DFT results

Crystal & Case & Theory & Remark & Trap energy E_T − E_V for the 0/-1 transition, with respect to the a-InGaZnO4 valence band [eV] \\
\hline
N-on-O substitutional defect near the amorphous SiO2/amorphous InGaZnO4 heterointerface & 1.1 Å into the amorphous InGaZnO4 from interface 2 & HSE06 & one site in one model; a metastable level; this method missed its lab check & 1.31 \\